Crystal & Symmetry & Functional & Crystallographic density D$_x$ [g/cm3] & E$_{compound}$ − E$_{competing}$ phases [meV/atom] & Cohesion energy [eV/atom] \\
\hline
rhombohedral Al$_2$GdLaO$_6$ & R32 & r2SCAN meta-GGA & 6.97 & 16 & 6.80 \\
tetragonal ZrAgCs$_2$F$_8$ & P4/m & r2SCAN meta-GGA & 4.44 & 60 & 4.47 \\